Computed values

r2SCAN predicts that a randomly substituted solid solution of Gd$_x$Y$_{1-x}$VO$_4$ (x = 0.25) (I4$_1$/amd) has a ΔH$_{mix}$ of 0.4 meV/atom, a regular-solution interaction parameter of 0.014 eV per shared site, a net spin magnetic moment per atom of 0.00 Bohr magnetons per atom, a ρ of 4.56 g/cm³ and a relative excess volume V^E/V$_{Vegard}$ of 0.0 %.
r2SCAN+rVV10 predicts that PbSn$_3$Te$_4$ (210) (Pm$\bar{3}$m) (terminated by Sn$_2$Te$_2$ over PbSnTe$_2$ and, on the other side, terminated by PbSnTe$_2$ over Sn$_2$Te$_2$) has a γ$_{avg}$ of 0.39 J m-2 and an average tensile surface stress (τ$_{11}$ + τ$_{22}$)/2 of -0.1 N/m.
r2SCAN with HSE06 band edges predicts that a cerium monovacancy in CeHf$_3$O$_8$ (P$\bar{1}$) has an ε(−/4−) − E$_v$ of 1.97 eV and an E$_c$ − ε(−/4−) of 1.95 eV.
HSE06 predicts that Cr on Sc's site in ScAlO3 perovskite (Pnma) has an ε(2+/+) − E$_v$ of 0.23 eV, an E$_c$ − ε(2+/+) of 6.34 eV, an ε(+/0) − E$_v$ of 1.11 eV, an E$_c$ − ε(+/0) of 5.46 eV, an ε(0/−) − E$_v$ of 4.00 eV and an E$_c$ − ε(0/−) of 2.57 eV.